A primary N recoil in Si$_2$N$_2$O (sinoite structure, axes c < b < a, bonded to 3 Si, 200-atom cell at 0 K, kicked along [0.34 0.45 -1], 51° from pointing at a bonded neighbour, on a line that passes 1.3 Å from the Si atom 1.1 Å ahead, one trajectory after a recoil of 17.2 eV) was studied in r2SCAN molecular dynamics, where its time of the highest potential energy equals 40.9 fs, its distance of the struck atom from its site (at the highest potential energy) equals 2.73 Å, its closest N-N approach in the cell equals 2.03 Å, its closest N-O approach in the cell equals 1.44 Å, its closest N-Si approach in the cell equals 1.45 Å and its closest O-O approach in the cell equals 2.53 Å.